{"formula": "Mg2GeO4", "sg": "Fd-3m", "xc": "DFT-r2SCAN", "mean linear thermal expansion at 300 K [ppm/K]": 6.8, "mean linear thermal expansion from 300 to 1000 K [ppm/K]": 8.8, "fully quasi harmonic thermal expansion at 300 K [ppm/K]": 6.9, "mean Gruneisen parameter at 300 K": 1.20, "thermal pressure at 300 K [MPa/K]": 3.5, "zero point swelling [% of volume]": 0.94}